Q: What does SevenNet-0 (machine-learned potential) give for orthorhombic Au2CdGeSe2Te2 (No. 42)?
A: The lowest zone-center optical phonon frequency (negative if imaginary) is 11.77 cm^-1.

Task: estimate the hybrid DFT (HSE06) result for tetragonal Ti2MoPd (No. 123).
Answer: lowest zone-center optical phonon frequency (negative if imaginary) 94.53 cm^-1

Task: estimate the DFT (r2SCAN) result for CrNi2Ga (P4/mmm).
Answer: lowest zone-center optical phonon frequency (negative if imaginary) 168.0 cm^-1

Task: estimate the PET-MAD-S 1.6 (machine-learned potential) result for hexagonal CaRh3Ga2 (No. 191).
Answer: lowest zone-center optical phonon frequency (negative if imaginary) 72.50 cm^-1

Task: estimate the DFT (PBEsol) result for cubic TbPtAs (No. 216).
Answer: lowest zone-center optical phonon frequency (negative if imaginary) 122.5 cm^-1

Task: estimate the DFT (PBEsol) result for half-Heusler MgCuSb (No. 216).
Answer: lowest zone-center optical phonon frequency (negative if imaginary) 165.5 cm^-1

Task: estimate the DFT (PBEsol) result for Nb6WFe (Amm2).
Answer: lowest zone-center optical phonon frequency (negative if imaginary) 137.7 cm^-1

Task: estimate the PET-OMat-S (machine-learned potential) result for HfAgCuAl (F-43m).
Answer: lowest zone-center optical phonon frequency (negative if imaginary) 118.0 cm^-1

Q: What does rVV10 give for triclinic CH7F5N6O2S (No. 2)?
A: The lowest zone-center optical phonon frequency (negative if imaginary) is 42.44 cm^-1.

Task: estimate the DFT (PBEsol) result for AuCu7 (Fm-3m).
Answer: lowest zone-center optical phonon frequency (negative if imaginary) 87.48 cm^-1

Q: What does SevenNet-l3i5 (machine-learned potential) give for monoclinic InGa4N4Sb (No. 8)?
A: The lowest zone-center optical phonon frequency (negative if imaginary) is 58.38 cm^-1.

Q: What does DFT (PBEsol) give for trigonal NaMgYI6 (No. 149)?
A: The lowest zone-center optical phonon frequency (negative if imaginary) is 28.28 cm^-1, the mean electronic dielectric constant ε∞ is 4.225, the direction-averaged n(0) is 2.055 and the optical birefringence (extraordinary minus ordinary) is -0.084.

Task: estimate the PET-OMAD-S (machine-learned potential) result for Hg2GeTe4 (I-42m).
Answer: lowest zone-center optical phonon frequency (negative if imaginary) 32.78 cm^-1

Task: estimate the DFT (PBEsol) result for wurtzite MgSe (P63mc) (-2.25% uniaxial strain along [1-100]).
Answer: lowest zone-center optical phonon frequency (negative if imaginary) 51.80 cm^-1, mean electronic dielectric constant ε∞ 4.730 and direction-averaged n(0) 2.175
Experiment gives unstrained MgSe (rock salt, Fm-3m) an electronic permittivity of 5.9 and a refractive index of 2.44 (at 589 nm).

Task: estimate the DFT (PBEsol) result for Zn3CuSe4 (P-43m).
Answer: lowest zone-center optical phonon frequency (negative if imaginary) 65.90 cm^-1

Q: What does PET-OMAD-S+D3(BJ) (machine-learned potential) give for trigonal Mg3Cd3Se4Te2 (No. 156)?
A: The lowest zone-center optical phonon frequency (negative if imaginary) is 17.98 cm^-1.

Task: estimate the MEAM (force field) result for Mn14FeCo (P4/mmm).
Answer: lowest zone-center optical phonon frequency (negative if imaginary) 81.54 cm^-1

Task: estimate the MACE-MPA-0 (machine-learned potential) result for orthorhombic Y2Fe3CoGe4 (No. 21).
Answer: lowest zone-center optical phonon frequency (negative if imaginary) 50.48 cm^-1

Task: estimate the PET-OMat-S (machine-learned potential) result for tetragonal TiCo5Ge4 (No. 123).
Answer: lowest zone-center optical phonon frequency (negative if imaginary) 42.21 cm^-1

Task: estimate the PET-MAD-S 1.6 (machine-learned potential) result for rhombohedral In4GaP4Bi (No. 160).
Answer: lowest zone-center optical phonon frequency (negative if imaginary) 26.12 cm^-1

Q: What does DFT (PBEsol) give for tetragonal SnSiSe (No. 129)?
A: The lowest zone-center optical phonon frequency (negative if imaginary) is 27.40 cm^-1.

Task: estimate the SevenNet-l3i5 (machine-learned potential) result for rhombohedral Sc6TaO12 (No. 148).
Answer: lowest zone-center optical phonon frequency (negative if imaginary) 112.2 cm^-1

Q: What does PET-OMat-S (machine-learned potential) give for SrCaCo2In8 (Pmm2)?
A: The lowest zone-center optical phonon frequency (negative if imaginary) is 46.53 cm^-1.

Q: What does DFT (PBEsol) give for cubic HfFeHg4 (No. 216)?
A: The lowest zone-center optical phonon frequency (negative if imaginary) is -65.17 cm^-1.

Task: estimate the BEEF-vdW result for tetragonal CuIn3As2S2 (No. 115).
Answer: lowest zone-center optical phonon frequency (negative if imaginary) 43.77 cm^-1

Q: What does PET-OMat-S (machine-learned potential) give for tetragonal Co8Ag (No. 139)?
A: The lowest zone-center optical phonon frequency (negative if imaginary) is -119.2 cm^-1.

Task: estimate the PET-OMat-S (machine-learned potential) result for tetragonal Ir3Ni2Cu (No. 99).
Answer: lowest zone-center optical phonon frequency (negative if imaginary) 65.42 cm^-1

Q: What does DFT (PBEsol) give for tetragonal ordered Ba0.25Sr0.75S (No. 123)?
A: The lowest zone-center optical phonon frequency (negative if imaginary) is 52.51 cm^-1.

Q: What does vdW-DF2 give for rhombohedral LaFAt2 (No. 160)?
A: The lowest zone-center optical phonon frequency (negative if imaginary) is 44.70 cm^-1.

Q: What does rVV10 give for monoclinic tetradecafluoropentacene (No. 12) (at 4 GPa)?
A: The lowest zone-center optical phonon frequency (negative if imaginary) is 28.68 cm^-1.

Q: What does hybrid DFT (HSE06) give for cubic RuBi2 (No. 225)?
A: The lowest zone-center optical phonon frequency (negative if imaginary) is 112.1 cm^-1.

Task: estimate the SevenNet-0 (machine-learned potential) result for trigonal Sr3CoBi2O9 (No. 164).
Answer: lowest zone-center optical phonon frequency (negative if imaginary) -152.7 cm^-1